Calculated properties

Q: What does r2SCAN+rVV10 give for CsLiPaTe4 (P21/m)?
A: The Cs 5p electron count per atom (filled states) is 6.0, the occupied Cs 5p band center relative to the Fermi level is -9.13 eV, the Pa 6d electron count per atom (filled states) is 2.9, the Pa 5f electron count per atom (filled states) is 1.8, the occupied Pa 5f band center relative to the Fermi level is -1.59 eV and the Te 5s electron count per atom (filled states) is 1.7.

Q: What does r2SCAN meta-GGA give for tetragonal SrPtGe₂Si (I4mm, #107)?
A: The Si 3p electron count per atom (filled states) is 2.9 and the occupied Si 3p band center relative to the Fermi level is -3.60 eV.